Simulation summary

Calculations on Ga$_{3}$AsSb$_{2}$ (11$\bar{2}$0) in P3m1 (6.4 Å thick film) with DFT-PBEsol yield a CBM depth below vacuum of 4.5 eV.
Calculations on rutile-type CrO$_{2}$ (100) (8.9 Å thick film) with PET-OMat-S (machine-learned potential) yield a surface energy per unit area of 1.2 J/m².
With PBE+U, we obtain for substitutional Nb on the Zr site in ZrSeF$_{2}$ in P4/mmm (1/8 substitution) a calculated largest spacing between adjacent energy levels near the Fermi level of 0.227 eV and a calculated E$_{LUMO}$ − E$_{HOMO}$ of 0.000 eV.
As measured, Ti2O3 (R-3c) has a work function of 3.9 eV (single crystal, (10-12) face, UHV cleaved). Calculations on the (0001) surface of corundum-type Ti2O3 in R-3c (9.3 Å film) with DFT-PBE yield a workfunction of 2.5 eV.
With DFT-PBE, we obtain for Co3Tc in Pm-3m an electronic DOS in a window of about ±0.4 eV centered on the Fermi energy of 1.475 states/eV per atom, a spin polarization near E$_{F}$ of 14.25 %, a G$_{H}$ of 135.2 GPa, a Hill Young's modulus E$_{H}$ of 344.2 GPa, a maximum zone-centre vibrational frequency of the computational cell of 222.6 cm-1 and a largest local magnetic moment (spin contribution) of 0.519 μB.
Calculations on substitutional Ni on the Cu site (next to 8 Al and 6 Cu) in RuIrCu$_{6}$Al$_{8}$ in Cmmm (dopant: Ni, 8.33%) with revPBE yield an electronic DOS in a window of about ±0.4 eV centered on the Fermi energy of 0.244 states/eV per atom.
With SevenNet-l3i5 (machine-learned potential), we obtain for Ba2CaZr3O9 in Amm2 an average volume per atom of 15 Å^3/atom.
Calculations on a neutral Li-on-Zn antisite (10-fold site) in Li2Zn2PAs in R3m (under +1.2% of biaxial strain in the (0001) plane ({111} on the underlying cubic axes), 24-atom cell, from the pure elements) with DFT-PBE yield a formation energy E$_{f}$ of -0.2 eV.
Calculations on Co$_{3}$Ni$_{2}$ in C2/m with DFT-PBEsol yield a lattice parameter a of 7.699 angstrom, a length of lattice vector b of 3.479 angstrom, a c-axis lattice parameter of 5.445 angstrom, a volumetric mass density of 9.411 g/cm^3, an average nearest-neighbor distance of 2.429 angstrom and a lattice parameter β (conventional cell) of 134.6 degrees.
Calculations on a two-dimensional structure of WMoSe$_{4}$ with DFT (r2SCAN) yield a valence band maximum below the vacuum level of 5.4 eV.
Calculations on a sheet of HfSeTe in P3m1 (3 layers) with DFT-PBEsol yield an electronic DOS in a window of about ±0.2 eV centered on the Fermi energy of 0.227 states/eV per atom.
With DFT-PBE, we obtain for a neutral Ta interstitial in TaCoSb in F-43m (24-atom cell, from the pure elements) a formation energy E$_{f}$ of 1.9 eV.
With hybrid DFT (HSE06), we obtain for a (110)-oriented surface of tiemannite (HgSe) (8.9 Å thick film) a CBM depth below vacuum of 4.6 eV.
Experiment gives Na3VO4 (phase not stated) a formation enthalpy of -420 kcal/mol (298 K). With DFT-PBEsol, we obtain for Na$_{3}$VO$_{4}$ in I$\bar{4}$2m a formation energy of -2.2 eV per atom.
With DFT-PBEsol, we obtain for the (100) surface of PtNiSi2 in Pmn21 (5.3 Å film) a surface energy per unit area of 1.8 J/m².
With PET-OMat-S (machine-learned potential), we obtain for BaAsBr in Cc an incompressibility of 26 GPa.
With HSE06+D3(BJ), we obtain for Na$_{6}$AsPS$_{4}$Se$_{4}$ in P1 (remark: doubtful: it includes the strain energy of another functional's geometry) a ΔE$_{mix}$ vs. P21 Na$_{3}$PS$_{2}$Se$_{2}$ and P21 Na$_{3}$AsS$_{2}$Se$_{2}$ of 0.700 meV atom⁻¹.
Calculations on Cs$_{2}$SnBrClI$_{4}$ in I4mm with DFT-PBEsol (remark: doubtful: the gap is so narrow that the bands may be inverted) yield a hole effective mass (harmonic mean over directions) of 0.710 m_e.
With DFT-PBEsol, we obtain for a neutral Si interstitial in HfGeSi4N8 in I-4 (28-atom cell, from the pure elements) a formation energy E$_{f}$ of 3.3 eV.
With rev-vdW-DF2, we obtain for a sheet of GeSb2SeTe3 in R3m (1 layer) (remark: doubtful) a CBM depth below vacuum of 5.0 eV.
Calculations on substitutional Sn on the Al site (6-fold site) in Sc$_{3}$YAl$_{2}$N$_{6}$ in C2 (1/6 substitution) with DFT-PBE yield a substitution energy of 3.3 eV.
Calculations on a neutral Al-on-P antisite in Al2PAs in P-4m2 (32-atom cell) with DFT-PBE yield a calculated largest spacing between adjacent energy levels near the Fermi level of 0.247 eV and a calculated E$_{LUMO}$ − E$_{HOMO}$ of 0.000 eV.
Calculations on Bi3Se2S in P-3m1 with DFT-PBEsol (remark: doubtful) yield an electronic DOS in a window of about ±0.2 eV centered on the Fermi energy of 0.477 states/eV per atom.
With DFT-PBE, we obtain for substitutional Sb on the Si site (site 2 of 2) in Si$_{4}$Ge$_{3}$C in R3m (biaxial ε$_{∥}$ = +3% on (111), doping level 1/16) an electronic DOS in a window of about ±0.4 eV centered on the Fermi energy of 0.135 states/eV per atom.